Crystal & System & Functional & ⟨r(Ga–O_phosphoryl)⟩ [Å] & Mean Ga–OH bond distance [Å] & Average Ga–O distance to the coordinated water molecules [Å] & Number of H-bonds donated by the solute to the outer waters & Number of HOH···solute hydrogen bonds from the outer waters \\
\hline
[Ga(HP$_{2}$O$_{7}$)(OH)(H$_{2}$O)$_{3}$]- (solvent: water) & octahedral, singlet, ligand bound by 2 phosphoryl O, protonated at phosphoryl O; ligand, in any protonation state: pyrophosphate & B3LYP-D4/C-PCM with 12 explicit outer waters & 1.983 & 1.950 & 2.034 & 5 & 8 \\